| Compound | Case | Theory | Remark | Ground-state Al partial charge from intrinsic atomic orbitals [e] |
|---|---|---|---|---|
| HfO$_2$/SiO$_2$/strained-Si$_{0.75}$Ge$_{0.25}$(001) stack (Si in-plane lattice parameter) | added Al atom (bonded to 1 O at 1.70 Å, 1 Si at 2.37 Å and 1 Ge at 2.39 Å; 0.7 Å into the Si0.75Ge0.25 from the Si0.75Ge0.25/SiO2 interface at the channel's upper face) at a Si dangling bond (backed by one Ge, one O and one Si) with Al in place of the Si (charge 0; 0.7 Å into the Si0.75Ge0.25 from the Si0.75Ge0.25/SiO2 interface at the channel's upper face) in a stack | DFT-HSE06 | one small model of the interface; the alloy is an ordered stand-in | 0.73 |